crystal  symmetry  case  theory  remark  result  experiment
trirutile VTa₂O₆  -  Ti substitutional on Ta, 1 out of 8  PBE0  not the ground state; doubtful  calculated largest gap near EF 0.728 eV; calculated energy gap between occupied and unoccupied states 0.000 eV  -
Cs2K2CdP2  R-3m  neutral Cs-on-K antisite, 49-atom cell, from the pure elements  LDA  doubtful: it includes the strain energy of another functional's geometry  formation energy -0.23 eV  -
(112̄0)-oriented AlCdAsSe surface  R3m  thickness t = 4.1 Å  PET-OMAD-S (machine-learned potential)  -  E_surf 0.45 J m⁻²  -
Ag2Al7  P-31m  (11-20) surface, 7.6 Å film  optB88-vdW  -  calculated Eg 0.00 eV  -
NiCo₃Fe₃  I4mm  -  PBEsol+DMFT  -  maximum long-time d-shell magnetic moment in the paramagnetic phase 2.092 μB; largest instantaneous d-shell magnetic moment 2.530 μB  -
(100)-oriented Al₃Ti₂ surface  I4/mmm  thickness t = 8.3 Å  r2SCAN  -  workfunction 3.66 eV  -
ordered HfTa₀.₂₅Nb₀.₇₅N  I4mm  -  PBEsol  -  E_f -1.21 eV atom⁻¹  -
Sr2UCu2S5  C2/m  (010) surface, 3.9 Å film  PBEsol+U  doubtful: it includes the strain energy of another functional's geometry  E_surf 0.66 J m⁻²  -
GaIn₆N₇  R3̄  -  PBEsol  -  Hill-averaged shear modulus GH 107.0 GPa; E_VRH 268.3 GPa; elastic constant C11 339.3 GPa; elastic constant C12 111.1 GPa; elastic constant C13 95.05 GPa; elastic constant C33 355.4 GPa  -
(001)-oriented AgRu₅Y₆ surface  Immm  thickness t = 7.2 Å  TASK  -  workfunction 3.39 eV  -
ordered ZrSi₀.₅Ge₀.₅O₄  I4̄m2  -  LDA  -  E_f -3.24 eV atom⁻¹  -
HgAcO₆I  P312  neutral H interstitial defect, supercell size: 27 atoms  PBEsol  -  M_tot per cell 0.991 μB; maximum atom-resolved spin moment 0.228 μB  -
AuMgSe₂O₆  P1̄  neutral native O interstitial, supercell size: 30 atoms  HSE06  doubtful: the average over energy may be far from the value at the Fermi level itself, and can even change the other way  mean density of states in a window of roughly ±0.4 eV centred on EF 0.091 states/eV per atom  -
kusachiite (CuBi₂O₄)  -  Se substitutional on O, 1 out of 16  HSE06  not the ground state  calculated largest gap near EF 2.062 eV; calculated energy gap between occupied and unoccupied states 2.062 eV; M_tot per cell 4 μB; maximum atom-resolved spin moment 0.717 μB  undoped CuBi2O4 (P4/ncc): band gap 1.75 eV
Pd₂Sc₃Mg  -  (110) film, roughly 12 Å in thickness, outermost Mg sites occupied by Cd  PBEsol  -  calculated Eg 0.00 eV  -
ZrCaSiGeO₇  P1  -  MACE-MPA-0 (machine-learned potential)  -  V/N 13.5 Å³/atom  -